{"compound": "S₂Y", "space_group": "P1̄, No. 2", "method": "DFT (PBEsol)", "Hill shear modulus [GPa]": 30.34, "Hill Young's modulus EH [GPa]": 80.46, "polycrystalline Poisson's ratio ν (Hill average)": 0.326, "vL (polycrystal) [km s⁻¹]": 5.541, "transverse sound velocity vt of the polycrystalline aggregate [km s⁻¹]": 2.816, "θD from the mean sound velocity [K]": 334.6}